Calculated properties

With r2SCANh, we obtain for ZnBeSe2 (space group I-42d) a computed energy gap of 3.7 eV.
With DFT-r2SCAN, we obtain for the vanadium iron silicide VFe3Si2 (space group P-3m1, trigonal) a computed energy gap of 0.0 eV.